{"compound": "AlBP2", "space_group": "R3m", "method": "r2SCAN meta-GGA", "volume [Å³/atom]": 16}